First-principles data

Q: What does r2SCAN on r2SCAN+rVV10 geometries give for an N atom (in C5H16NSi, which has no bond to the surface; bonded to H, 2 C and Si; donating an H bond to O) of reacted SiMe3(NMe2) (turned into C5H16NSi (with H from the slab, with no bond to the surface)) on hydroxyl-covered anatase TiO2(001) with a terminal OH density of 4.7 × 10¹⁴ cm⁻² (surface concentration Γ = 0.78 nm⁻²) (remark: the real surface's full reconstruction is left out; other products may be lower)?
A: The Bader charge of N (ground state) is -1.46 e, the Bader charge of N (with the core hole, counting its charge) is -1.33 e and the adsorbate's gain of Bader electrons with the core hole (which overstates the charge transfer) is 0.11.

Task: estimate the HSE06 on r2SCAN geometries result for 1/3[-12-10](10-10) slip in hexagonal elemental silicon [P63/mmc] (slip between the closely spaced atomic planes, d = 1.11 Å) (remark: not checked against measurements).
Answer: unstable stacking fault energy (relaxed only along the normal) 2391 mJ/m²

Q: What does r²SCAN give for Ru on Hf's site in monoclinic HfO2 [P21/c] (net spin 3 μB at charge +1 and 2 μB at charge 0) (remark: such values missed their lab check)?
A: The emission width at 0 K (electron capture at charge +1) is 0.49 eV.

Task: estimate the ωB97X-D3(BJ) result for BBr3 + CH3OH → BBr2OCH3 + HBr (gas-phase protonolysis).
Answer: activation entropy at 298 K and 1 bar (from separated reactants, singlet path) -157.5 J/(mol K) and zero-point contribution to the activation enthalpy (from separated reactants, singlet path) -5.5 kJ/mol

Task: estimate the r²SCAN result for a Ga atom (bonded to 4 O; to 5 O without the defect; 2.21 Å from the defect) at an O vacancy (charge +2; the missing O was bonded to 1 In and 2 Ga; nearest metals Ga at 1.9 Å, Ga at 2.2 Å, In at 2.3 Å, Zn at 2.8 Å and Zn at 2.9 Å) in InGaZnO4 in the amorphous state (remark: such values missed their lab check; a learned potential made the glass).
Answer: quadrupole coupling C_Q of ⁷¹Ga 20.5 MHz and field-gradient asymmetry η 0.35

Q: What does HSE06 ΔSCF on r2SCAN+rVV10 geometries give for a surface Al atom (bonded to 2 F and 2 O, and to Cl of the adsorbate; 0.1 Å below the adsorbate-free surface's top heavy atom) beside intact adsorbed BCl3 on amorphous Al2O3 surface at a coverage of 7.2 F atoms per nm² (surface concentration Γ = 0.90 nm⁻²) (remark: its lab check passed, but had no case like this; one small patch, and a learned potential made the glass; the surface is metastable, as it has a lower form; partly dissociated, with a bond stretched by over 18%; its calibration, in a metal, may not carry over; at best metastable, as a reacted form is lower; a bond of the surface opens)?
A: The core-level Al 2p3/2 binding energy (from the vacuum level of the adsorbate-free surface, calibrated to one measured line) is 81.35 eV.

Task: estimate the harmonic transition-state theory on r2SCAN+rVV10//rev-vdW-DF2 result for the reaction Ru(acac)2* → Ru(acac)* + acac* on Ru(10-11) (acac: acetylacetonate) (remark: the same calculation in rev-vdW-DF2 missed its lab check on barriers; close to its periodic image, so may depend on the cell's size; no saddle, and the path may rise further).
Answer: log10 of the backward rate constant in s⁻¹ (300 °C, per site at unit coverages) -2.9

Q: What does r2SCAN+rVV10 give for the reaction Si-O + H2S → Si-SH + H-O of one molecule with one Si-O bond in amorphous SiO2 (at one 1.64 Å bond picked for a low product, with the attacked Si bonded to 4 O, and the leaving O to 2 Si at an angle of 128° to the bond, with the molecule beside it, before it reacts) (remark: a learned potential made the glass)?
A: The distance from the attacked Si to the leaving O is 1.64 Å, the distance from the attacked Si to the molecule's S is 4.49 Å, the distance from the molecule's S to the transferred H is 1.34 Å and the distance from the leaving O to the transferred H is 2.33 Å.

Task: estimate the dielectric-dependent range-separated hybrid r2SCAN result for W-substitutional Cu in freestanding ML 2H-WSe2.
Answer: most stable charge with Fermi level in mid gap 0.00 e, highest stable charge 1 e and lowest stable charge -2 e

Task: estimate the rev-vdW-DF2 result for an ordered monolayer of the carboxylic acid C9H18O2 (R-COOH → RCOO* + ½ H2, R = octyl) on bare (100)-oriented TiN surface (areal density 3.74 nm⁻², 1-molecule supercell) (remark: this kind of calculation missed its lab check; such changes were mostly too negative).
Answer: change in work function on coating 0.15 eV

Task: estimate the r²SCAN result for polar o-Hf0.5Zr0.5O2 with 9.38% of the cations replaced by Co and 4.69% of the O sites left vacant as compensation (σ = 0, Zr15Hf14Co3O61 SQS (one configuration), monodomain, direction 1 = longest axis, direction 3 = +P defined from the fluorite structure) (remark: not checked against measurements).
Answer: elastic constant C44 64 GPa, elastic constant C55 60 GPa and elastic constant C66 88 GPa

Q: What does LDA give for a single layer of In2S3 adopting an α-In2Se3-type lattice (at +1% biaxial strain, in a form with sixfold metals and the middle anion moved towards a lower metal, on the polar form's lattice) (remark: not checked against measurements)?
A: The energy relative to the polar form is -20.42 meV per 5-atom cell.

Q: What does ωB97M-V/SMD//B3LYP-D4 give for the aqueous cleavage of the Si-O bond of Si(OH)3-OSiH3 (a cluster model of SiO2) by water (helped by acetic acid) (3 further explicit waters, etchant at 1 mol/L, associative path) (remark: this method missed its lab check)?
A: The Gibbs energy barrier at 25 °C (largest rise from the reactants or any minimum reached first) is 78.3 kJ/mol, the log10 of the Eyring rate per bond in s⁻¹ (25 °C, 1 mol/L of etchant) is -0.9 and the log10 of the second-order Eyring rate constant per bond in L mol⁻¹ s⁻¹ (25 °C, dilute limit) is -0.9.

Task: estimate the PBEsol + Boltzmann transport with a constant mean free path result for L10 TiIr (DFT-r2SCAN optimised crystal structure) (remark: the same calculation in r2SCAN missed its lab check; the lattice has imaginary phonons at 295 K in one or more functionals; the mean Hall coefficient's sign depends on the scattering that is assumed).
Answer: ordinary weak-field Hall coefficient at 295 K (negative if electron-like) (field along a) 0.070 ×10⁻¹⁰ m³/C, ordinary weak-field Hall coefficient at 295 K (negative if electron-like) (field along c) -0.911 ×10⁻¹⁰ m³/C and ordinary weak-field Hall coefficient at 295 K (negative if electron-like) (averaged over directions) -0.257 ×10⁻¹⁰ m³/C

Q: What does r²SCAN give for Cd-doped tetragonal (P42/nmc) HfO2 with Cd on 9.38% of cation sites and compensating vacancies on 4.69% of O sites (stress-free, Hf29Cd3O61 SQS supercell, one configuration) (remark: the same calculation in r2SCAN+rVV10 missed its lab check; the tetragonal cell is distorted, and is tetragonal only on average)?
A: The energy relative to the polar Pca21 phase is -9.5 meV per formula unit.

Task: estimate the PBE0-D3(BJ) result for the gas-phase reaction SnCl3(OH) → SnCl3 + OH.
Answer: Sn-O distance to the leaving ligand in the reactant 1.935 Å, total Wiberg-Mayer bond order to the leaving ligand 0.76, relaxed force constant of the bond that breaks 361 N/m, Bader charge on the leaving ligand in the reactant -0.58 e and electronic dissociation energy to unrelaxed fragments 352 kJ/mol